| Formula | System | Theory | Remark | Result |
|---|---|---|---|---|
| bilayer of SnSSe (S-Sn-Se from the bottom) on SnS2 in AbC BaC stacking | sites labeled bottom to top, uppercase for anions and lowercase for cations, strained to the same lattice parameter | optB86b-vdW | not checked against measurements; sensitive to the choice of valence shells | energy measured from that of the AbC AcB stacking sequence -4.48 meV per unit cell; interlayer gap Δz between the interfacial atomic planes 2.905 Å |
| single-layer SnS2 capped with an oppositely oriented MgCl2 monolayer in the AbC BaC arrangement | sites labeled bottom to top, uppercase for anions and lowercase for cations, strained to the same lattice parameter | rev-vdW-DF2 | not checked against measurements | energy measured from that of the AbC AcB stacking sequence 0.28 meV per unit cell; interlayer gap Δz between the interfacial atomic planes 3.092 Å; potential step (top vacuum minus bottom vacuum) 112.9 mV; interlayer shear mode frequency in the rigid-layer approximation 18.7 cm-1; layer-breathing phonon frequency with the layers treated as rigid 37.8 cm-1 |